Crystal, Symmetry, Theory, Calculated Eg [eV]
ScNiAs2, P4/nmm, r²SCAN, 0.00
RbTaSBr4, "C2, No. 5", HSE, 2.93